First-principles data

According to LAK on r2SCAN geometries, an O atom (bonded to 1 Ga and 3 Zn; 3.12 Å from the defect) at interstitial H (charge -1; as a hydroxyl; nearest metals Zn at 2.4 Å, Zn at 2.5 Å, Zn at 2.7 Å, In at 3.2 Å and Ga at 3.3 Å) in low-density amorphous structure of InGaZnO₄ at 5.53 grams per cubic centimetre (remark: such values missed their lab check; a learned potential made the glass; it may ionize in a larger cell; metals trap two of the electrons, and in HSE06 such forms are almost never as stable as charge +1; includes a lasting rearrangement of the glass) has a ¹⁷O quadrupole coupling C_Q (eQV_zz/h) of 1.92 MHz.
At the ωB97M-V/SMD//B3LYP-D4 level, the second transition state for Ge–Si bond cleavage by aqueous F⁻ in the SiGe cluster model Ge(OH)₃-SiH₃ (3 further explicit waters, etchant at 1 mol/L, associative path; at this point: Ge-Si breaks) shows a Ge–Si(leaving group) Wiberg bond index of 0.13, a central Ge atomic charge (IAO) of 1.77 e and a charge of the departing Si atom in the intrinsic atomic orbital basis of -0.25 e.
At the ωB97X-D3(BJ) level, the gas-phase ligand exchange Rh(acac)(cod) + Si2H6 → RhH(cod) + CH3C(O)CHC(CH3)OSiH2SiH3 (acac: acetylacetonate, cod: 1,5-cyclooctadiene) shows a Rh-H bond length in the first product (bond formed by the reaction) of 1.59 Å, a Rh–H Mayer bond order in the first product (new bond) of 0.89, a partial atomic charge (Hirshfeld) on Rh in product 1 of 0.26 e, a length of the new silicon–oxygen bond in the second reaction product of 1.70 Å, a Si–O Mayer bond order in the second product (new bond) of 1.09 and a Hirshfeld net atomic charge on the silicon atom at the site of reaction in the second product of 0.28 e.
According to transition-state theory on r2SCAN+rVV10, the reaction Hacac → acac* + H* (by O-H scission; Hacac = acetylacetone (enol)) on bare Mo(110) (1.12 nm² cell, gas at 10 Pa) (remark: this method missed its lab check on sticking probabilities; with estimated vibrations) has a log10 A (s⁻¹), reaction from the adsorbed state, 250 °C of 13.2 and a base-10 logarithm of the unimolecular rate constant from the adsorbed state in s⁻¹ at 250 °C of 7.1.
According to r2SCAN+rVV10, an Ir adatom on Rh(111) (no reaction with the surface) (remark: this method missed its lab check; the slab's magnetism may be an artefact) has an adsorption energy relative to the isolated gas-phase atom (positive = exothermic) of 5.16 eV.
According to ωB97X-D3(BJ), gaseous MnS2⁺ (triplet, rearranged, cation of: manganese disulfide) has a harmonic vibrational wavenumber (mode 1 of 3, in increasing order) of 172 1/cm, a harmonic vibrational wavenumber (mode 2 of 3, in increasing order) of 339 1/cm and a harmonic vibrational wavenumber (mode 3 of 3, in increasing order) of 693 1/cm.
According to r2SCAN+rVV10, a rearranged form of amorphous SiO2 with F, after replacing 4.1 O per nm² by 2 F each (1.45 nm² cell) (remark: a rebuilt layer, which a real surface needn't reach; one patch of a glass that a learned potential made) has a ΔV_vac relative to the unmodified surface, referenced to the bulk-like potential in the slab interior of 0.11 eV.
At the r2SCAN with semicore states level, an O atom (bonded to 3 In at 2.07 to 2.14 Å) in non-crystalline In₂O₃ (quenched structure 1, no defects) (remark: such values missed their lab check; a learned potential made the glass) shows a ¹⁷O quadrupole coupling C_Q (eQV_zz/h) of -4.05 MHz.